β-phase Si$_3$N$_4$ (0001) surface functionalized with OH at 6.0 groups/nm² and NH at 6.0 groups/nm², etch step (*N)2SiF2 + H2O(g) → (*N)SiF2(OH) + *NH (H2O breaking the Si-N back bond; once the site has reacted with 1 HF; the site also has a dative bond to *NH2), lateral cell size: 1.50 nm² | RPBE//r²SCAN+rVV10 (remark: r2SCAN+rVV10 missed its lab check on barriers; the surface is metastable, as it has a lower form) | activation barrier (from the adsorbed state): 1.36 eV | transition-state energy (relative to the separated reactants): 0.91 eV | reverse barrier (from an intermediate): 0.28 eV
OH-covered a-SiO$_2$ with 4.1 OH nm⁻², reaction O-H* + O-Si(nPr)Cl2* → (O)2Si(nPr)Cl* + HCl (later ligand exchange; following O-H* + Si(nPr)Cl3 → O-Si(nPr)Cl2* + HCl; the grafted Si is bonded to one O of the surface), 1.45 nm² simulation cell | r²SCAN+rVV10 (remark: this method missed its lab check on barriers; a higher saddle may lie on the way; one patch of a glass that a learned potential made) | activation barrier: 1.33 eV | reverse barrier (from the adsorbed products): 1.06 eV
Si$_{0.5}$Ge$_{0.5}$(001)-(2×1) at the Si in-plane lattice parameter (ε = −2.0%), otherwise clean, reaction SiH2CH3* → SiH(CH3)* + H* (decomposition of an adsorbed fragment; the group's H moves to a surface Si atom that is three or more bonds from its site, and its Si atom bonds to a surface Ge atom that is two bonds from its site) at the two atoms of one dimer (Si-SiH2CH3 and Si-H), 2.36 nm² simulation cell | RPBE//r²SCAN+rVV10 (remark: r2SCAN+rVV10 missed its lab check on barriers; a spin crossing wasn't calculated; a state with two lone dangling bonds may have a lower, spin-polarized form; a structure isn't fully relaxed; one random arrangement of the alloy) | activation barrier (from the start of the path): 1.27 eV | reverse barrier: 0.96 eV
Si(110), with one H on each top Si atom, etch step (*Si)(*SiH)2SiF + HF(g) → (*SiH)2SiF2 + *SiH (HF breaking the Si-Si back bond), 1.25 nm² cell | rev-vdW-DF2//r²SCAN+rVV10 (remark: r2SCAN+rVV10 missed its lab check on barriers) | activation barrier (from the adsorbed state): 1.69 eV | transition-state energy (relative to the separated reactants): 1.42 eV | reverse barrier: 2.31 eV
clean (001) surface of germanium with 2×1 periodicity, reaction PH3(g) → PH2* + H* (dissociative adsorption; PH2 goes to the Ge atom and H to the Sn atom) at the two atoms of one dimer (bare Ge and bare Sn), 2.56 nm² simulation cell | rev-vdW-DF2//r²SCAN+rVV10 (remark: r2SCAN+rVV10 missed its lab check on barriers) | activation barrier (from the adsorbed state): 1.12 eV | transition-state energy (relative to the separated reactants): 0.25 eV | reverse barrier: 1.10 eV
amorphous Ta$_2$O$_5$ film surface with an areal OH density of 4.7/nm², reaction C3H9Si* + H2 → C3H10Si + H* at a full inhibitor layer of (dimethylamino)trimethylsilane (bound by SiMe3(NMe2) + H* → SiC3H9* + C2H7N; 3.9 per nm²), 1.27 nm² periodic slab model | optB88-vdW//r²SCAN+rVV10 (remark: r2SCAN+rVV10 missed its lab check on layers' densities and losses; one patch of a glass that a learned potential made; the slab has a lower form) | activation barrier (from the adsorbed state): 2.41 eV | transition-state energy (relative to the separated reactants): 2.31 eV | reaction energy (from the separated reactants to the adsorbed products): 0.88 eV | reaction energy (from the separated reactants to the separated products): 1.59 eV | reaction energy (from the separated reactants to the separated products, with the surface annealed): 1.40 eV | desorption energy of the gaseous product: 0.72 eV
Cu$_2$O(100) with 5.6 bridging OH/nm² (model of native copper oxide), reaction HfCp2Me2 → Hf(C5H5)2Me* + Me* (with one of the surface's OH pulled off it and onto the Hf in the product's settled form, so that the unit has no bond to the surface; HfCp2Me2 = bis(cyclopentadienyl)dimethylhafnium), 1.43 nm² periodic slab model | HSE06-D3(BJ)//r²SCAN+rVV10 (remark: r2SCAN+rVV10 missed its lab check on barriers) | activation barrier (from the adsorbed state): 0.98 eV | transition-state energy (relative to the separated reactants): -0.13 eV
hydroxylated α-Al2O3(1-102), with 4.1 terminal OH and 4.1 bridging OH per nm², reaction O-H* + SiMe3(NMe2) → O-SiMe3* + HNMe2 (first ligand exchange), 1.22 nm² simulation cell | r²SCAN+rVV10 (remark: this method missed its lab check on barriers; other bonds change too; the saddle may be that of another motion) | activation barrier (from the adsorbed state): 0.25 eV | transition-state energy (relative to the separated reactants): -0.61 eV | reverse barrier (from the adsorbed products): 0.99 eV | overall barrier (largest rise from any state to a later one, desorption included): 0.59 eV